{"formula": "Sc2Se", "sg": "Pnma", "case": "(100) surface, 14.4 Å film", "xc": "r²SCAN+D3(BJ)-ATM", "work function φ [eV]": 3.47}
{"formula": "Mg3Y3RhPd2(10-10)", "sg": "P-62m", "case": "slab thickness = 12.6 Å", "xc": "DFT-PBEsol", "electronic density of states near the Fermi level (within about 0.2 eV) [states/eV per atom]": 0.717}
{"formula": "In3Se2(10-11)", "sg": "R-3m", "case": "slab thickness = 3.5 Å", "xc": "r²SCAN+D4", "surface formation energy [J m⁻²]": 0.56}
{"formula": "Sc4Ag2CuAl", "sg": "R-3m", "xc": "DFT-PBEsol", "electronic density of states near the Fermi level (within about 0.4 eV) [states/eV per atom]": 0.892}
{"formula": "Ba2Au2Sn", "sg": "Immm", "xc": "BEEF-vdW", "electronic density of states near the Fermi level (within about 0.2 eV) [states/eV per atom]": 0.333}
{"formula": "HfIrGe", "sg": "Pnma", "xc": "DFT-PBEsol", "electronic density of states near the Fermi level (within about 0.4 eV) [states/eV per atom]": 0.526}
{"formula": "BaCa2Br6(11-20)", "sg": "P-31m", "case": "slab thickness = 3.7 Å", "xc": "HSEsol", "theoretical bandgap [eV]": 5.29}
{"formula": "Ra2PbTeO6", "sg": "Fm-3m", "case": "(110) surface, 9.2 Å film", "xc": "DFT-HSE06", "theoretical bandgap [eV]": 1.97}
{"formula": "NbGeTe4", "case": "neutral Ge-site vacancy in a sheet, simulation box of 36 atoms", "xc": "DFT-HSE06", "remark": "doubtful", "work function φ [eV]": 4.66}
{"formula": "Ir8Cu(100)", "sg": "I4/mmm", "case": "slab thickness = 16.2 Å", "xc": "DFT-PBEsol", "electronic density of states near the Fermi level (within about 0.2 eV) [states/eV per atom]": 1.262}
{"formula": "LaRhSn2", "sg": "R-3m", "xc": "r²SCAN+rVV10", "electronic density of states near the Fermi level (within about 0.4 eV) [states/eV per atom]": 0.489}
{"formula": "MgLuScB6", "sg": "P-6m2", "xc": "DFT-HSE06", "theoretical bandgap [eV]": 0.00}
{"formula": "Zr5BN4", "sg": "I4/m", "case": "Hf substituting for Zr (next to 1 B and 5 N), 1 of 15 replaced", "xc": "GAM", "electronic density of states near the Fermi level (within about 0.4 eV) [states/eV per atom]": 0.280}
{"formula": "AcTlSe2(11-20)", "sg": "R-3m", "case": "slab thickness = 9.0 Å", "xc": "r²SCAN+SOC", "remark": "doubtful: it includes the strain energy of another functional's geometry", "surface formation energy [J m⁻²]": 0.57}
{"formula": "1T-vanadium(IV) sulfide", "case": "F substituting for S, F doping level: 12.5%", "xc": "HSE06+D3(BJ)", "net spin magnetization integrated over the cell [μ_B]": 5, "maximum local spin moment [μ_B]": 1.425}
{"formula": "Cs3Rb3Bi2", "sg": "P3m1", "case": "(11-20) surface, 16.1 Å film", "xc": "DFT-PBEsol", "average nearest-neighbour interatomic distance [angstrom]": 3.773, "vertical distance between the film's topmost and bottommost nuclei [angstrom]": 15.36, "shortest interatomic distance [angstrom]": 3.596}
{"formula": "Mg4Ag3Ga", "sg": "P4/mmm", "xc": "MS1", "electronic density of states near the Fermi level (within about 0.4 eV) [states/eV per atom]": 0.294}
{"formula": "MgPtPdGe", "sg": "F-43m", "case": "(110) surface, 4.4 Å film", "xc": "DFT-HSE06", "work function φ [eV]": 3.93}
{"formula": "NbPd9Ag2", "sg": "P4/mmm", "xc": "r²SCAN+SOC", "electronic density of states near the Fermi level (within about 0.4 eV) [states/eV per atom]": 0.755}
{"formula": "Hf4NiSi(101)", "sg": "P4/mcc", "case": "slab thickness = 4.0 Å", "xc": "DFT-r2SCAN", "work function φ [eV]": 3.88}
{"formula": "rutile ruthenia", "case": "neutral O-site vacancy, in the oxygen-rich limit, using a cell of 24 atoms", "xc": "DFT-r2SCAN", "remark": "doubtful: it includes the strain energy of another functional's geometry", "formation enthalpy [eV]": 3.93}
{"formula": "IrCu", "sg": "Pmmn", "xc": "DFT (LDA)", "electronic density of states near the Fermi level (within about 0.4 eV) [states/eV per atom]": 0.868}
{"formula": "Lu4As2SbBi", "sg": "P2/m", "xc": "DFT-PBEsol", "ΔHf [eV atom⁻¹]": -1.15}
{"formula": "Ta8Zn(110)", "sg": "I4/mmm", "case": "slab thickness = 13.6 Å", "xc": "DFT-r2SCAN", "work function φ [eV]": 4.92}
{"formula": "LaPd2Ga(11-20)", "sg": "R-3m", "case": "slab thickness = 6.6 Å", "xc": "rev-vdW-DF2", "electronic density of states near the Fermi level (within about 0.2 eV) [states/eV per atom]": 0.600}
{"formula": "CrIr2Rh(010)", "sg": "Ama2", "case": "slab thickness = 9.3 Å", "xc": "DFT-r2SCAN", "surface formation energy [J m⁻²]": 2.60}
{"formula": "ScZrS", "sg": "P4/nmm", "case": "(100) surface, 9.0 Å film", "xc": "r²SCAN+SOC", "work function φ [eV]": 3.21}
{"formula": "La5Ni5Cu2", "sg": "C2/m", "case": "Ca substituting for La (11-fold site), 1 in 15", "xc": "r²SCAN+SOC", "remark": "doubtful: it includes the strain energy of another functional's geometry", "substitutional energy [eV]": 0.53}
{"formula": "La2Ni2O5", "sg": "C2/c", "case": "Se substituting for O (4-fold site), 1 of 20 replaced", "xc": "DFT-r2SCAN", "a-axis length [angstrom]": 7.889, "b-axis length [angstrom]": 7.840, "unit-cell parameter c [angstrom]": 7.813, "mean dopant–neighbour distance over the 2 closest atoms [angstrom]": 2.255, "volume change per atom [%]": 5.992}
{"formula": "Ga8P3As2Sb3", "sg": "P3m1", "case": "neutral Ga vacancy (next to 4 P), 48-atom cell", "xc": "DFT-r2SCAN", "average outward displacement of the defect's nearest neighbors [angstrom]": 0.015, "largest displacement magnitude among host-lattice atoms [angstrom]": 0.138}
{"formula": "CuCNS", "sg": "P63mc", "case": "Zr substituting for Cu, 1 of 8 replaced", "xc": "DFT-r2SCAN", "net spin magnetization integrated over the cell [μ_B]": 3}
{"formula": "Zr2CoSi(010)", "sg": "Pmc21", "case": "slab thickness = 15.9 Å", "xc": "optB88-vdW", "remark": "doubtful: it includes the strain energy of another functional's geometry", "surface formation energy [J m⁻²]": 2.22}